Simulation summary

Formula  Space group  Case  Functional  Remark  E_f [eV]
AlN (aluminum nitride)  I4/mmm, #139  neutral Al monovacancy, -2% biaxial (001) strain, 32-atom supercell, N-rich conditions  MACE-MPA-0 (machine-learned potential)  -  4.82
TaScBa2O6  P4/mmm, #123  neutral O monovacancy (next to 2 Sc), 30-atom supercell, elemental reference states  SevenNet-l3i5 (machine-learned potential)  -  5.28
Na2LiRh3O6  C2/m  neutral Na vacancy, 36-atom cell, from the pure elements  GGA-PBE  -  1.86
CaAg2P2  I4/mmm  neutral P vacancy, 25-atom cell, from the pure elements  GGA-PBE  -  0.10
wurtzite gallium(III) nitride  P63mc, #186  neutral Ga monovacancy, 36-atom cell, N-rich growth conditions  PET-OMat-S (machine-learned potential)  -  6.19
Sb4S3Te3  -  neutral S vacancy (3-fold site) in a sheet, 20-atom cell, from the pure elements  PET-MAD-S 1.6+D3(BJ) (machine-learned potential)  -  1.33
HgCd3S4  P3m1, #156  neutral Hg-on-Cd antisite defect (site 3 of 3), 32-atom supercell, elemental reference states  GGA-PBEsol  -  0.91
NbS2 (niobium disulphide)  -  neutral Nb-on-S antisite defect in a sheet, 36-atom cell, S-rich growth conditions  GGA-PBEsol  -  5.94
Hf3SSe5  Cm  neutral Se vacancy (site 2 of 5), 27-atom cell, from the pure elements  PET-OMAD-S+D3(BJ) (machine-learned potential)  -  3.31
Al4Ga4As3Sb5  P1, #1  neutral Ga monovacancy (site 2 of 4), 32-atom supercell, elemental reference states  GGA-PBE  -  2.36
Cd5S2SeTe2  Cm, #8  neutral S monovacancy (site 1 of 2), 30-atom supercell, elemental reference states  GGA-PBEsol  -  2.73
TiZrHfN3  P3m1, #156  neutral N monovacancy (next to 3 Ti and 3 Zr), 24-atom supercell, elemental reference states  vdW-DF-C09  doubtful: it includes the strain energy of another functional's geometry  4.03
RbCs3Cl4  Cmmm, #65  neutral Cs-on-Rb antisite defect, 32-atom supercell, elemental reference states  LDA  doubtful: it includes the strain energy of another functional's geometry  -0.26
Re2Hf  P63/mmc, #194  neutral Hf-on-Re antisite defect (site 2 of 2), 36-atom cell, Re-rich growth conditions  r²SCAN  -  2.00
Ti2ZrHfN4  I-4m2, #119  neutral Ti monovacancy (site 2 of 2), 32-atom supercell, elemental reference states  GGA-PBEsol  -  3.07
Rb2PbCl6 (rubidium hexachloroplumbate)  Fm-3m, #225  neutral Rb monovacancy, 36-atom supercell, elemental reference states  WC  doubtful: the cell's symmetry or starting geometry may have kept it from a lower structure  5.80